{"compound": "SnGe3", "space_group": "#44", "system": "(010) surface, 13.7 Å slab, dangling bonds saturated with H", "method": "r2SCAN+D3(BJ)", "WF [eV]": 4.3}
{"compound": "Ni3ZnAl2", "space_group": "#123", "system": "lead at the aluminum position, 1 of 8 replaced", "method": "r2SCAN+SOC", "density of electronic states g(E) within roughly 0.4 eV on either side of the Fermi level [states/eV per atom]": 0.487}
{"compound": "NbIr2", "space_group": "I41/amd", "system": "(001) surface, 12.0 Å film", "method": "DFT-PBEsol", "surface formation energy [J m⁻²]": 3.2}
{"compound": "WMo2Se4Te2", "space_group": "#8", "system": "2D sheet, 1 monolayer", "method": "N12-SX", "calculated bandgap [eV]": 1.8}
{"compound": "In3Te", "space_group": "#166", "system": "(11-20) surface, 8.2 Å thin film", "method": "TM", "calculated bandgap [eV]": 0.0}
{"compound": "Ga3Al3B2P8", "space_group": "R3m", "method": "DFT-HSE06", "calculated max. energy gap near EF [eV]": 1.616, "calculated occupied-unoccupied gap [eV]": 1.616}
{"compound": "Ag3Cu4", "space_group": "#166", "system": "(11-20) surface, 6.8 Å thin film", "method": "DFT-r2SCAN", "remark": "doubtful: the k-mesh, or the interpolation on it, may be too coarse", "WF [eV]": 4.2}
{"compound": "Mg4IrPtIn2", "space_group": "#187", "method": "r2SCAN+SOC", "density of electronic states g(E) within roughly 0.2 eV on either side of the Fermi level [states/eV per atom]": 0.494}
{"compound": "Sc2CoAl3", "space_group": "#194", "system": "neutral scandium-site vacancy, 36-atom host supercell, chemical potentials taken from the elemental phases", "method": "DFT-r2SCAN", "E_form [eV]": 2.8}
{"compound": "In2AlNAs2", "space_group": "P3m1", "system": "(11-20) surface, 3.9 Å film", "method": "SG4", "ionization potential (IP) [eV]": 5.2}
{"compound": "Ti3TaIn2", "space_group": "#123", "system": "(110) surface, 9.3 Å thin film", "method": "rVV10", "remark": "doubtful: it includes the strain energy of another functional's geometry", "surface formation energy [J m⁻²]": 1.8}
{"compound": "La2MnIr3", "space_group": "#166", "system": "neutral manganese-site vacancy, 24 atoms per supercell", "method": "DFT-r2SCAN", "density of electronic states g(E) within roughly 0.4 eV on either side of the Fermi level [states/eV per atom]": 0.635, "spin polarization P close to the Fermi level [%]": -2.05, "total spin magnetic moment of the cell [Bohr magnetons]": 10.27, "maximum local spin moment [Bohr magnetons]": 3.644}